- CoPb/amorphous Al2O3 stack: r2SCAN (remark: a learned potential made the glass; this method failed a lab check: effective work function on HfO₂) effective work function (EWF) 4.18 eV
- NiW/amorphous Al2O3 stack: r2SCAN (remark: a learned potential made the glass; this method failed a lab check: effective work function on HfO₂) effective work function (EWF) 4.20 eV
- Sb/amorphous HfO2 stack: r2SCAN (remark: a learned potential made the glass; this method failed a lab check: effective work function on HfO₂) effective work function (EWF) 4.48 eV
- W3Ni/amorphous Al2O3 stack: r2SCAN (remark: a learned potential made the glass; this method failed a lab check: effective work function on HfO₂) effective work function (EWF) 4.16 eV
- PbSi3/amorphous ZrO2 stack: r2SCAN (remark: a learned potential made the glass; this method failed a lab check: effective work function on HfO₂) effective work function (EWF) 4.01 eV
- PtRu/amorphous SiO2 stack: r2SCAN (remark: a learned potential made the glass) effective work function (EWF) 4.92 eV, vacuum work function of the separated metal slab 5.16 eV, work of separation W_sep without relaxation 0.441 J m⁻²
- Zn3Ti/amorphous Al2O3 stack: r2SCAN (remark: a learned potential made the glass; this method failed a lab check: effective work function on HfO₂) effective work function (EWF) 3.79 eV
- Hf3Pt/amorphous ZrO2 stack: r2SCAN (remark: a learned potential made the glass; this method failed a lab check: effective work function on HfO₂) effective work function (EWF) 3.67 eV
- Bi3Pt/amorphous HfO2 stack: r2SCAN (remark: a learned potential made the glass; this method failed a lab check: effective work function on HfO₂) effective work function (EWF) 4.46 eV
- AlIr/amorphous HfO2 stack: r2SCAN (remark: a learned potential made the glass; this method failed a lab check: effective work function on HfO₂) effective work function (EWF) 3.93 eV
- Au3W/amorphous SiO2 stack: r2SCAN (remark: a learned potential made the glass) effective work function (EWF) 4.78 eV, vacuum work function of the separated metal slab 4.88 eV, work of separation W_sep without relaxation 0.213 J m⁻²
- BeIn on amorphous HfO2: r2SCAN (remark: a learned potential made the glass; this method failed a lab check: effective work function on HfO₂) effective work function (EWF) 3.63 eV
- Ru3Ga/amorphous Al2O3 stack: r2SCAN (remark: a learned potential made the glass; this method failed a lab check: effective work function on HfO₂) effective work function (EWF) 4.33 eV
- AlCd on amorphous SiO2: r2SCAN (remark: a learned potential made the glass) effective work function (EWF) 3.99 eV, vacuum work function of the separated metal slab 4.06 eV, work of separation W_sep without relaxation 0.461 J m⁻²
- AuMg/amorphous SiO2 stack: r2SCAN (remark: a learned potential made the glass) effective work function (EWF) 3.53 eV, vacuum work function of the separated metal slab 3.44 eV, work of separation W_sep without relaxation 1.19 J m⁻²
- HfMn/amorphous Al2O3 stack: r2SCAN (remark: a learned potential made the glass; this method failed a lab check: effective work function on HfO₂) effective work function (EWF) 3.49 eV
- AgPb/amorphous Al2O3 stack: r2SCAN (remark: a learned potential made the glass; this method failed a lab check: effective work function on HfO₂) effective work function (EWF) 4.04 eV
- FeSr on amorphous Al2O3: r2SCAN (remark: a learned potential made the glass; this method failed a lab check: effective work function on HfO₂) effective work function (EWF) 3.29 eV
- Cd/amorphous SiO2 stack: r2SCAN (remark: a learned potential made the glass) effective work function (EWF) 3.81 eV, vacuum work function of the separated metal slab 3.89 eV, work of separation W_sep without relaxation 0.148 J m⁻²
- Ti3Pt/amorphous ZrO2 stack: r2SCAN (remark: a learned potential made the glass; this method failed a lab check: effective work function on HfO₂) effective work function (EWF) 3.81 eV
- Fe3V/amorphous HfO2 stack: r2SCAN (remark: a learned potential made the glass; this method failed a lab check: effective work function on HfO₂) effective work function (EWF) 4.02 eV
- CoRh/amorphous ZrO2 stack: r2SCAN (remark: a learned potential made the glass; this method failed a lab check: effective work function on HfO₂) effective work function (EWF) 4.68 eV
- AuMg/amorphous ZrO2 stack: r2SCAN (remark: a learned potential made the glass; this method failed a lab check: effective work function on HfO₂) effective work function (EWF) 3.61 eV
- AuCo/amorphous ZrO2 stack: r2SCAN (remark: a learned potential made the glass; this method failed a lab check: effective work function on HfO₂) effective work function (EWF) 4.72 eV
- Hf3V/amorphous ZrO2 stack: r2SCAN (remark: a learned potential made the glass; this method failed a lab check: effective work function on HfO₂) effective work function (EWF) 3.74 eV
- MoW/amorphous HfO2 stack: r2SCAN (remark: a learned potential made the glass; this method failed a lab check: effective work function on HfO₂) effective work function (EWF) 3.90 eV
- Sn3Ir on amorphous HfO2: r2SCAN (remark: a learned potential made the glass; this method failed a lab check: effective work function on HfO₂) effective work function (EWF) 4.14 eV
- Al3Au/amorphous SiO2 stack: r2SCAN (remark: a learned potential made the glass) effective work function (EWF) 4.17 eV, vacuum work function of the separated metal slab 4.19 eV, work of separation W_sep without relaxation 0.999 J m⁻²
- Ga3Ni/amorphous HfO2 stack: r2SCAN (remark: a learned potential made the glass; this method failed a lab check: effective work function on HfO₂) effective work function (EWF) 3.89 eV
- Nb3V/amorphous Al2O3 stack: r2SCAN (remark: a learned potential made the glass; this method failed a lab check: effective work function on HfO₂) effective work function (EWF) 3.78 eV
- AlSc/amorphous SiO2 stack: r2SCAN (remark: a learned potential made the glass) effective work function (EWF) 3.58 eV, vacuum work function of the separated metal slab 3.05 eV, work of separation W_sep without relaxation 2.64 J m⁻²
- PdZr/amorphous SiO2 stack: r2SCAN (remark: a learned potential made the glass) effective work function (EWF) 3.83 eV, vacuum work function of the separated metal slab 3.66 eV, work of separation W_sep without relaxation 1.95 J m⁻²